Relaxed structures from a DFT study of Mg on Zn's site at the Zn core of the 30° Shockley partial in ZnS (F-43m)

They can include metastable forms and reference structures, such as a clean host or a free molecule. Learned potentials proposed many of the starting structures, and made any amorphous part.

The defect in the dipole's cell (MgS288Zn287, charge -2), relaxed in r2SCAN:
576
Lattice="20.4859 -18.6917 0.9476 19.2474 18.6917 -1.1336 0 0 15.2456" pbc="T T T"
Zn 12.668 9.679 -0.465
Zn 25.906 9.758 -0.522
S 12.691 12.027 -0.462
S 25.896 12.073 -0.482
S 21.557 5.832 -0.372
Zn 17.111 6.578 -0.37
Zn 23.748 6.624 -0.433
S 17.1 8.92 -0.398
S 23.715 8.952 -0.442
Zn 19.301 9.709 -0.395
S 19.313 12.044 -0.369
Zn 14.9 12.809 -0.381
Zn 21.517 12.843 -0.398
Zn 21.63 3.499 -0.295
S 21.551 15.174 -0.33
Zn 17.164 15.943 -0.289
Zn 19.614 0.385 -0.107
Zn 12.994 0.325 -0.027
Zn 17.563 -2.728 0.086
Zn 24.205 -2.719 0.092
S 15.393 -3.518 0.166
S 28.757 -3.428 0.182
Zn 28.739 -5.787 0.291
S 13.267 -6.655 0.363
Zn 11.036 -2.735 0.392
Zn 8.856 -5.842 0.561
S 8.84 -3.543 0.644
S 35.435 -3.542 0.643
Zn 31.012 -2.772 0.597
Zn 29.355 0.599 0.574
Zn 4.514 -2.708 0.749
S 37.768 -0.409 0.773
Zn 35.574 0.369 0.808
S 4.584 -0.375 0.855
Zn 2.421 0.41 0.923
Zn 9.137 0.305 0.964
S 35.745 2.708 1.004
S 31.312 -0.529 1.141
Zn 4.834 3.518 1.099
S 9.326 2.673 1.221
Zn 31.423 3.59 1.155
S 31.449 5.906 1.21
Zn 7.124 6.596 1.251
S 29.264 2.846 1.374
S 11.562 5.758 1.41
Zn 27.032 6.677 1.355
S 27.01 8.991 1.375
Zn 24.811 12.866 1.434
Zn 11.575 3.371 1.459
Zn 24.928 3.516 1.511
S 18.242 5.822 1.542
S 24.857 5.848 1.468
Zn 13.767 6.542 1.488
Zn 20.437 6.604 1.529
S 13.777 8.897 1.45
S 20.412 8.938 1.509
Zn 15.981 9.684 1.503
Zn 22.61 9.733 1.467
S 16.006 12.028 1.523
S 22.609 12.061 1.499
Zn 18.212 12.82 1.539
S 16.121 2.705 1.598
S 22.748 2.723 1.616
Zn 18.308 3.484 1.62
S 18.26 15.157 1.608
Zn 20.47 15.962 1.585
S 27.415 -0.328 1.743
S 20.731 -0.395 1.813
Zn 16.316 0.371 1.809
Zn 22.906 0.393 1.776
S 14.168 -0.414 1.882
S 23.087 -15.944 2.036
S 18.691 -3.504 1.999
S 25.373 -3.473 2.012
Zn 20.877 -2.724 1.971
Zn 27.577 -2.637 2.024
Zn 18.693 -15.18 2.074
S 18.767 -12.844 2.14
S 25.377 -12.828 2.12
Zn 20.97 -12.053 2.108
S 20.993 -9.715 2.123
Zn 23.199 -8.934 2.123
S 23.195 -6.594 2.083
Zn 18.748 -5.832 2.088
Zn 25.404 -5.814 2.113
Zn 14.262 -2.732 2.068
Zn 14.403 -12.049 2.228
S 27.623 -9.737 2.188
Zn 16.585 -8.939 2.173
S 16.56 -6.617 2.151
S 29.849 -6.614 2.216
S 14.396 -9.732 2.261
Zn 29.837 -8.974 2.275
Zn 12.159 -5.874 2.276
S 12.126 -3.585 2.261
Zn 9.97 -8.94 2.402
Zn 32.084 -5.916 2.406
S 9.954 -6.633 2.45
S 32.143 -3.587 2.496
S 5.579 -3.507 2.642
Zn 34.352 -2.767 2.565
Zn 7.794 -2.696 2.57
Zn 38.875 0.392 2.683
S 1.32 -0.39 2.821
S 7.835 -0.389 2.751
S 34.566 -0.432 2.766
Zn 5.705 0.407 2.765
Zn 32.421 0.412 2.899
Zn 34.694 3.513 2.925
S 5.932 2.747 3.005
S 32.5 2.737 3.046
Zn 8.202 3.437 3.112
Zn 30.34 6.671 3.118
Zn 28.153 3.618 3.227
S 8.221 5.807 3.165
S 10.455 8.913 3.248
S 28.136 5.926 3.26
Zn 10.447 6.546 3.299
Zn 25.904 9.76 3.288
S 25.895 12.074 3.33
S 12.764 2.665 3.406
S 26.017 2.75 3.443
S 14.91 5.798 3.406
S 21.554 5.835 3.437
Zn 17.109 6.579 3.44
Zn 23.744 6.626 3.371
S 17.099 8.92 3.412
S 23.713 8.954 3.368
Zn 12.672 9.661 3.356
Zn 19.3 9.709 3.415
S 12.703 12.007 3.37
S 19.313 12.045 3.441
Zn 14.911 12.795 3.436
Zn 21.516 12.844 3.412
S 19.443 2.718 3.538
Zn 14.954 3.45 3.482
Zn 21.626 3.504 3.507
S 21.551 15.175 3.481
Zn 17.181 15.934 3.529
Zn 26.2 0.424 3.56
S 10.931 -0.544 3.7
S 17.445 -0.4 3.73
S 24.037 -0.389 3.696
Zn 19.612 0.388 3.701
Zn 12.991 0.325 3.783
Zn 21.995 -15.167 3.944
S 22.016 -3.494 3.889
Zn 17.563 -2.726 3.896
Zn 24.218 -2.72 3.891
S 19.783 -15.962 3.973
S 22.067 -12.827 4.01
Zn 24.283 -12.051 4.024
S 24.309 -9.705 4.033
Zn 19.886 -8.939 4.029
S 19.87 -6.606 3.995
S 26.533 -6.585 4.033
Zn 22.068 -5.828 3.98
S 15.393 -3.518 3.978
S 28.76 -3.428 3.993
S 15.486 -12.85 4.125
Zn 17.681 -12.056 4.052
S 17.689 -9.725 4.074
Zn 26.526 -8.939 4.083
Zn 15.441 -5.835 4.058
Zn 28.746 -5.797 4.098
Zn 13.285 -8.961 4.174
S 13.267 -6.653 4.174
Zn 11.035 -2.735 4.203
S 11.078 -9.709 4.298
Zn 8.855 -5.841 4.372
Zn 31 -2.774 4.362
S 35.454 -3.556 4.467
S 8.838 -3.543 4.455
Zn 4.514 -2.707 4.56
S 37.813 -0.418 4.602
S 4.585 -0.373 4.666
S 31.212 -0.419 4.74
Zn 2.422 0.411 4.734
Zn 35.647 0.381 4.666
Zn 9.136 0.306 4.774
S 35.762 2.715 4.827
Zn 4.835 3.519 4.91
S 9.326 2.673 5.032
Zn 31.47 3.59 4.951
S 31.444 5.895 5.013
Zn 29.264 0.623 5.084
Zn 7.125 6.598 5.062
S 29.257 2.869 5.158
S 11.562 5.756 5.222
Zn 27.024 6.68 5.166
S 27.008 8.992 5.186
Zn 24.81 12.869 5.245
Zn 11.575 3.37 5.271
Zn 24.901 3.532 5.33
S 24.849 5.857 5.281
Zn 13.769 6.536 5.304
Zn 20.432 6.607 5.339
S 13.781 8.89 5.269
S 20.41 8.94 5.32
Zn 15.985 9.678 5.319
Zn 22.607 9.735 5.277
S 16.012 12.021 5.342
S 22.608 12.063 5.31
S 16.117 2.705 5.409
S 22.735 2.723 5.425
Zn 18.303 3.485 5.428
S 18.239 5.822 5.352
Zn 18.217 12.815 5.355
S 18.267 15.151 5.429
Zn 20.476 15.959 5.401
S 20.734 -0.395 5.618
S 27.317 -0.383 5.56
Zn 16.31 0.371 5.617
Zn 22.909 0.397 5.578
S 14.164 -0.415 5.693
S 23.087 -15.942 5.847
S 18.692 -3.505 5.808
S 25.365 -3.48 5.827
Zn 20.878 -2.725 5.78
Zn 18.712 -15.174 5.891
S 25.378 -12.827 5.931
Zn 20.974 -12.051 5.92
S 20.993 -9.714 5.934
Zn 23.199 -8.935 5.935
S 23.193 -6.595 5.895
Zn 18.748 -5.832 5.898
Zn 25.401 -5.827 5.926
Zn 14.26 -2.733 5.879
Zn 27.583 -2.729 5.862
S 18.77 -12.84 5.953
Zn 14.404 -12.051 6.037
S 27.625 -9.734 5.998
Zn 16.584 -8.941 5.984
S 16.559 -6.619 5.961
S 29.852 -6.609 6.028
S 14.393 -9.736 6.071
Zn 29.841 -8.973 6.086
Zn 12.158 -5.874 6.087
S 12.124 -3.585 6.072
Zn 9.967 -8.939 6.215
Zn 32.079 -5.886 6.207
S 9.952 -6.633 6.262
S 32.123 -3.536 6.28
Zn 34.353 -2.769 6.37
Zn 7.794 -2.696 6.381
S 5.578 -3.504 6.453
S 34.504 -0.424 6.547
Zn 38.897 0.394 6.514
S 1.335 -0.393 6.639
S 7.835 -0.388 6.562
Zn 5.706 0.407 6.577
Zn 32.36 0.426 6.624
Zn 34.694 3.516 6.74
S 5.932 2.747 6.816
S 32.488 2.74 6.852
Zn 8.203 3.437 6.923
Zn 30.344 6.664 6.934
S 8.222 5.807 6.975
Zn 28.129 3.616 7.073
S 28.136 5.916 7.063
Zn 10.448 6.546 7.11
S 10.456 8.914 7.058
Zn 25.899 9.766 7.097
S 25.893 12.078 7.14
S 12.765 2.665 7.219
S 26.001 2.746 7.25
S 14.912 5.797 7.221
S 21.547 5.837 7.247
Zn 23.732 6.634 7.185
S 17.101 8.918 7.228
S 23.709 8.959 7.178
Zn 12.67 9.674 7.164
Zn 19.302 9.707 7.231
S 12.695 12.024 7.171
Zn 14.907 12.8 7.246
Zn 21.519 12.842 7.226
S 19.434 2.716 7.346
Zn 14.956 3.448 7.297
Zn 21.612 3.506 7.318
Zn 17.111 6.576 7.255
S 19.315 12.042 7.257
S 21.554 15.173 7.297
Zn 17.175 15.936 7.339
Zn 26.165 0.434 7.44
S 10.932 -0.543 7.513
S 17.437 -0.403 7.536
S 24.018 -0.396 7.504
Zn 19.601 0.386 7.503
Zn 12.993 0.325 7.596
S 22.009 -3.498 7.7
Zn 17.56 -2.729 7.706
Zn 24.208 -2.729 7.714
S 19.79 -15.961 7.792
Zn 22.001 -15.166 7.759
S 22.068 -12.827 7.823
Zn 24.283 -12.052 7.836
S 24.307 -9.707 7.845
Zn 19.883 -8.941 7.841
S 19.866 -6.609 7.806
S 26.529 -6.59 7.847
Zn 22.064 -5.833 7.793
S 15.39 -3.521 7.788
S 28.754 -3.443 7.82
S 15.48 -12.85 7.937
Zn 17.678 -12.057 7.865
S 17.685 -9.727 7.885
Zn 26.524 -8.945 7.896
Zn 15.439 -5.838 7.869
Zn 28.744 -5.815 7.919
Zn 13.284 -8.965 7.986
S 13.264 -6.657 7.985
Zn 11.035 -2.735 8.015
S 11.076 -9.717 8.107
Zn 8.854 -5.84 8.184
Zn 30.995 -2.767 8.178
S 8.838 -3.541 8.267
S 35.445 -3.55 8.274
Zn 4.516 -2.708 8.374
S 37.783 -0.414 8.402
S 4.59 -0.375 8.481
S 31.187 -0.41 8.469
Zn 35.606 0.379 8.466
Zn 9.137 0.306 8.587
Zn 2.429 0.411 8.554
S 35.75 2.711 8.638
Zn 4.837 3.517 8.723
S 9.326 2.674 8.843
Zn 31.462 3.582 8.785
S 31.44 5.888 8.827
Zn 7.125 6.594 8.874
Zn 29.265 0.613 9.025
S 29.248 2.863 8.97
S 11.562 5.758 9.034
Zn 27.017 6.688 8.973
S 27.006 8.997 8.99
Zn 11.575 3.372 9.083
S 24.843 5.86 9.086
Zn 13.767 6.542 9.115
S 13.777 8.899 9.078
S 20.412 8.937 9.135
Zn 15.983 9.682 9.13
Zn 22.609 9.733 9.094
S 22.61 12.061 9.125
Zn 24.811 12.868 9.059
S 16.12 2.703 9.223
S 22.72 2.722 9.229
Zn 18.307 3.481 9.246
Zn 24.883 3.538 9.152
S 18.242 5.819 9.167
Zn 20.436 6.603 9.157
S 16.007 12.026 9.152
Zn 18.214 12.817 9.166
S 18.261 15.155 9.239
Zn 20.471 15.96 9.212
S 20.706 -0.402 9.421
S 27.297 -0.395 9.365
Zn 16.315 0.369 9.432
Zn 22.871 0.395 9.384
S 14.167 -0.415 9.505
S 18.685 -3.51 9.619
S 25.351 -3.487 9.642
Zn 20.87 -2.73 9.594
S 23.089 -15.944 9.662
Zn 18.702 -15.177 9.704
S 25.378 -12.829 9.742
Zn 20.97 -12.055 9.732
S 20.989 -9.718 9.746
Zn 23.195 -8.941 9.748
S 23.186 -6.601 9.706
Zn 18.743 -5.837 9.71
Zn 25.394 -5.834 9.743
Zn 14.261 -2.734 9.69
Zn 27.569 -2.742 9.697
S 18.765 -12.843 9.764
S 27.624 -9.74 9.81
Zn 16.58 -8.945 9.796
S 16.555 -6.622 9.772
S 29.849 -6.62 9.843
Zn 14.399 -12.054 9.855
S 14.389 -9.739 9.883
Zn 29.84 -8.98 9.898
Zn 12.158 -5.875 9.898
S 12.125 -3.586 9.883
Zn 9.967 -8.94 10.026
Zn 32.072 -5.882 10.017
S 9.952 -6.633 10.072
S 32.11 -3.539 10.083
Zn 34.337 -2.765 10.181
Zn 7.795 -2.696 10.194
S 5.58 -3.506 10.267
S 34.487 -0.424 10.348
Zn 38.876 0.391 10.319
S 1.32 -0.392 10.448
S 7.837 -0.389 10.376
Zn 5.708 0.407 10.392
Zn 32.327 0.396 10.437
S 5.933 2.746 10.63
Zn 34.672 3.507 10.557
S 32.477 2.726 10.671
Zn 8.204 3.437 10.735
S 8.222 5.807 10.788
Zn 30.335 6.665 10.751
Zn 28.116 3.633 10.897
S 28.123 5.937 10.861
Zn 10.448 6.547 10.922
S 10.455 8.915 10.872
Zn 25.904 9.759 10.913
S 12.766 2.665 11.03
S 25.983 2.746 11.044
S 14.911 5.798 11.03
Zn 23.743 6.625 11.008
S 17.101 8.919 11.038
S 23.713 8.952 10.993
Zn 12.667 9.681 10.975
Zn 19.302 9.708 11.042
S 12.689 12.032 10.982
S 25.895 12.073 10.952
Zn 21.517 12.843 11.038
Zn 14.956 3.449 11.108
Zn 21.626 3.499 11.144
S 21.554 5.831 11.063
Zn 17.111 6.577 11.067
S 19.314 12.043 11.067
Zn 14.902 12.807 11.057
S 21.552 15.174 11.107
Zn 17.164 15.94 11.149
Zn 26.116 0.428 11.23
S 19.443 2.714 11.163
S 10.934 -0.544 11.325
S 23.963 -0.402 11.294
Zn 19.611 0.383 11.327
S 17.443 -0.403 11.352
Zn 12.995 0.325 11.408
S 21.998 -3.505 11.511
Zn 17.561 -2.73 11.519
Zn 24.197 -2.726 11.533
S 19.783 -15.964 11.602
Zn 21.994 -15.17 11.571
S 22.064 -12.831 11.634
Zn 24.28 -12.058 11.648
S 19.86 -6.614 11.618
Zn 22.058 -5.838 11.606
S 15.39 -3.52 11.6
S 28.735 -3.472 11.628
S 15.476 -12.855 11.749
Zn 17.672 -12.061 11.678
S 17.682 -9.731 11.697
S 24.303 -9.714 11.656
Zn 26.52 -8.954 11.707
Zn 19.879 -8.946 11.653
S 26.52 -6.605 11.658
Zn 15.439 -5.838 11.682
Zn 28.733 -5.823 11.732
Zn 13.283 -8.964 11.799
S 13.265 -6.656 11.796
Zn 11.036 -2.735 11.826
S 11.076 -9.714 11.917
Zn 8.856 -5.842 11.996
Zn 30.968 -2.716 11.967
S 8.84 -3.543 12.079
S 35.435 -3.545 12.083
S 31.004 -0.409 12.135
Zn 4.515 -2.708 12.185
S 37.768 -0.411 12.21
S 4.584 -0.375 12.291
Zn 35.582 0.371 12.285
Zn 9.139 0.306 12.399
Zn 2.422 0.41 12.361
S 35.743 2.71 12.449
Zn 4.835 3.517 12.534
Zn 31.391 3.572 12.6
S 31.438 5.893 12.634
S 9.327 2.673 12.655
S 29.207 2.865 12.735
Zn 7.124 6.596 12.686
S 11.562 5.758 12.845
Zn 27.03 6.675 12.796
S 27.01 8.99 12.806
Zn 11.576 3.371 12.894
S 24.855 5.845 12.904
Zn 13.767 6.542 12.924
S 13.778 8.898 12.885
S 20.413 8.937 12.945
Zn 15.982 9.684 12.94
Zn 22.611 9.732 12.905
S 22.61 12.06 12.935
Zn 24.812 12.866 12.87
S 16.122 2.704 13.034
Zn 24.924 3.513 12.987
S 18.243 5.82 12.978
Zn 20.438 6.603 12.968
S 16.006 12.028 12.961
Zn 18.212 12.82 12.976
S 18.258 15.157 13.046
Zn 20.468 15.961 13.021
S 27.169 -0.424 13.092
S 22.744 2.718 13.053
Zn 18.309 3.482 13.057
S 20.727 -0.398 13.245
Zn 16.316 0.37 13.245
Zn 22.905 0.388 13.22
S 14.169 -0.415 13.317
S 18.687 -3.508 13.432
Zn 20.873 -2.728 13.407
S 23.087 -15.945 13.472
Zn 18.691 -15.181 13.514
Zn 20.967 -12.058 13.543
S 23.179 -6.61 13.518
Zn 18.745 -5.835 13.522
S 25.335 -3.509 13.452
Zn 14.262 -2.733 13.502
Zn 27.543 -2.7 13.473
Zn 29.229 0.606 13.473
S 18.764 -12.846 13.575
S 25.377 -12.829 13.554
S 20.986 -9.721 13.557
S 27.624 -9.738 13.622
Zn 16.58 -8.944 13.608
Zn 23.192 -8.946 13.559
S 16.557 -6.621 13.584
Zn 25.387 -5.842 13.553
Zn 14.392 -12.056 13.667
S 14.391 -9.737 13.694
Zn 29.839 -8.972 13.712
S 29.848 -6.613 13.657
Zn 12.159 -5.875 13.711
S 12.126 -3.586 13.696
Zn 9.969 -8.942 13.839
Zn 32.068 -5.856 13.825
S 9.954 -6.634 13.884
S 32.099 -3.511 13.89
Zn 7.795 -2.697 14.005
Zn 34.332 -2.737 13.989
S 5.58 -3.507 14.077
Zn 38.871 0.39 14.123
S 7.836 -0.389 14.186
S 34.445 -0.408 14.151
Mg 32.072 0.339 14.248
Zn 5.706 0.406 14.201
S 1.317 -0.392 14.257
S 5.933 2.746 14.44
Zn 34.654 3.513 14.362
S 32.464 2.766 14.485
Zn 8.203 3.437 14.546
S 8.222 5.806 14.6
Zn 30.341 6.663 14.559
Zn 28.201 3.607 14.705
S 28.137 5.927 14.689
Zn 10.448 6.547 14.733
S 10.456 8.914 14.683
S 12.766 2.665 14.842
S 14.911 5.799 14.84
S 26.042 2.724 14.874
Zn 14.956 3.45 14.918
S 19.445 2.716 14.974
S 10.933 -0.543 15.136
S 24.016 -0.394 15.14
Zn 26.215 0.375 15.065
S 17.446 -0.401 15.165
S 22.005 -3.5 15.325
S 19.783 -15.964 15.409
Zn 21.993 -15.168 15.38
S 22.066 -12.829 15.445
S 19.865 -6.61 15.43
Zn 22.063 -5.833 15.417
Zn 17.674 -12.057 15.488
Zn 24.281 -12.054 15.459
S 17.686 -9.727 15.508
S 24.307 -9.709 15.468
Zn 19.883 -8.942 15.464
Zn 26.524 -8.944 15.518
S 26.53 -6.592 15.468
Zn 15.441 -5.836 15.493
S 15.482 -12.847 15.559
Zn 13.285 -8.963 15.61
S 11.08 -9.713 15.73
